Simulation summary

[TASK] O vacancy with added 2 H near the interface of amorphous Al2O3 on β-Ga2O3(-201), 1.1 Å into the amorphous Al2O3 from interface 1 (remark: one site in one model; shallow levels aren't counted; the passivant doesn't stay bonded at the defect; a nearby site is lower; a lower state of another sort isn't counted; includes a wider rearrangement of the stack; its depth differs with its charge): stable charge with the Fermi level at the VBM of β-Ga2O3 = 4 e, stable charge with the Fermi level at the CBM of β-Ga2O3 = 2 e